Simulation summary

Compound, Space group, Case, Theory, Bulk modulus [GPa]
CrRuFe2P4, Pm, -, MACE-MPA-0 (machine-learned potential), 185
Y3CuO, "P4/mbm, no. 127", -, PBEsol, 88
Pb4SSe2Te, "P2/m, no. 10", -, PET-OMAD-S (machine-learned potential), 48
Sr2WTiO6, C2/m, -, SevenNet-l3i5 (machine-learned potential), 150
Ti4IrAu, "P4/mmm, no. 123", -, SevenNet-0 (machine-learned potential), 159
Y6Al3O2, "I4/mmm, no. 139", -, SevenNet-l3i5 (machine-learned potential), 74
CrTlF6, "R-3, no. 148", constrained to the MoTlF6 lattice, PET-OMat-S (machine-learned potential), 5
Pb3SeTe2, P-3m1, -, r2SCAN+rVV10, 47
Ir2HgGa, "Fm-3m, no. 225", -, r2SCAN, 218
Hf2NbIn, "Cmcm, no. 63", -, PBEsol, 126
Al3In3Se2S4, "P1, no. 1", -, PET-OMAD-S (machine-learned potential), 35
Lu3O, "P6322, no. 182", -, r2SCAN, 78